Calculated properties

Crystal & System & Theory & Remark & Monolayer formation energy per molecule from the uncoated substrate and the vapor (negative values favorable) [eV] \\
\hline
pristine (10-10) face of AlN & ordered monolayer of the sulfonic acid C18H38O3S (R-SO3H → RSO3* + H*, R = octadecyl, H* on a surface anion), 2.59 molecules/nm², 2 per cell & BEEF-vdW on rev-vdW-DF2 geometries & not checked against measurements & -5.89 \\